Simulation summary

InGaZnO4 (P2/m, #10), F_{O}-F_{i}, Ga and Zn ordered in rows, charge +1, spin 1/2, on the O site with 2 Ga and 2 Zn at a mean 1.99 Å, about C1 symmetry, nucleus: Zn with 5 O at 1.96 to 2.13 Å, 2.13 Å from the atom with the most spin | DD-PBE0 on HSE06 geometries | ⁶⁷Zn electric quadrupole coupling e²qQ/h -12.3 MHz | site spin magnetisation (Voronoi-cell integration) -0.002 electrons
amorphous SiO2 with 4.1 OH/nm², band of the O-H stretch of hydrogen-bonded OH bonded to Si (the lower in wavenumber of 2 such; one mode per cell), 1.5 nm² surface cell | r2SCAN+rVV10 (remark: one small patch, and a learned potential made the glass) | bond length averaged over the stretching bonds 0.978 Å | Cartesian spring constant between the bonded atoms along the internuclear axis 41.0 eV/Å² | H···O hydrogen bond distance 1.68 Å